Simulation summary

At the DFT (r2SCAN) level, tetragonal In₂ZrSi (I4/mmm) shows a ΔH_f of -0.2 eV/atom.
According to DFT (LDA), monoclinic InAlSi₂O₇ (C2) (remark: doubtful: it includes the strain energy of another functional's geometry) has a ΔH_f of -2.9 eV/atom.
According to SevenNet-l3i5 (machine-learned potential), cubic Ir₇Ti (Fm3̄m) has a ΔH_f of -0.4 eV/atom.
At the PET-MAD-S 1.6 (machine-learned potential) level, hexagonal Cu₃W₄ (P6/mmm) shows a ΔH_f of 0.3 eV/atom.